* the reaction BBB* → B2* + B* on Mo(110): harmonic transition-state theory on rev-vdW-DF2 (remark: this method missed its lab check on barriers; a much lower path may exist) base-10 logarithm of the forward reaction rate constant in s⁻¹ at 200 °C 0.3, base-10 logarithm of the forward reaction rate constant in s⁻¹ at 300 °C 2.6, base-10 logarithm of the forward reaction rate constant in s⁻¹ at 400 °C 4.2, log10 of the reverse rate constant in s⁻¹ at 300 °C, per site at unit coverages 8.5